Calculated properties

Al3CuRu2 (space group Pmma, orthorhombic) was studied in r2SCAN+SOC, where its density of states within about 0.4 eV of the Fermi energy equals 0.508 states/eV per atom.
Neutral Ir_Ga (10-fold site) in Ga4Ir2Sc (space group R-3m, rhombohedral) (49-atom cell) was studied in BEEF-vdW, where its density of states within about 0.4 eV of the Fermi energy equals 0.441 states/eV per atom.
Ti_Al in Al12Mo (space group Im-3, cubic) (8.33% Ti) was studied in LDA, where its density of states within about 0.4 eV of the Fermi energy equals 0.493 states/eV per atom.
Neutral P_i in Al2GaN2P (space group P3m1, trigonal) (24-atom cell) was studied in r2SCAN-L, where its density of states within about 0.4 eV of the Fermi energy equals 0.075 states/eV per atom.
Within HSE06, Cr_Pt in PtZrSe2Te2 (space group P-3m1, trigonal) (1 in 4) is found to have a density of states within about 0.4 eV of the Fermi energy of 0.207 states/eV per atom, a degree of spin polarisation around E_F of 8.28 %, a total spin moment m_s of the cell of 2.691 μB and a largest local magnetic moment (spin contribution) of 3.237 μB.
As_Se (site 7 of 8) in Mo3TaSe8 (space group Pm, monoclinic) (6.25% As) was studied in optB88-vdW (remark: doubtful: the average over energy may be far from the value at the Fermi level itself, and can even change the other way), where its density of states within about 0.4 eV of the Fermi energy equals 0.406 states/eV per atom.
Neutral Te_Se in GaNb4Te6Se2 (space group Imm2, orthorhombic) (26-atom cell) was studied in PBEsol (remark: doubtful: the average over energy may be far from the value at the Fermi level itself, and can even change the other way), where its density of states within about 0.4 eV of the Fermi energy equals 0.541 states/eV per atom.
SnWS4 (space group P1, triclinic) was studied in BEEF-vdW, where its density of states within about 0.4 eV of the Fermi energy equals 0.413 states/eV per atom.
Mn_Cr in Al3Cr (space group I4/mmm, tetragonal) (1 in 8) was studied in LDA, where its density of states within about 0.4 eV of the Fermi energy equals 0.435 states/eV per atom, its degree of spin polarisation around E_F equals -9.19 %, its total spin moment m_s of the cell equals 0.187 μB and its largest local magnetic moment (spin contribution) equals 2.013 μB.
Within r2SCAN+SOC, In substituting for Sb in Hf6IrSb2 (space group P31m) (1 in 6) is found to have a density of states within about 0.4 eV of the Fermi energy of 0.646 states/eV per atom.
Within PBEsol, neutral Au_Y in Al4AuPt3Y2 (space group P-4m2, tetragonal) (30-atom cell) is found to have a density of states within about 0.4 eV of the Fermi energy of 0.528 states/eV per atom.
Within HSE06, neutral O_i in Rh2IrHf (space group P4/mmm, tetragonal) (32-atom cell) is found to have a density of states within about 0.4 eV of the Fermi energy of 0.468 states/eV per atom.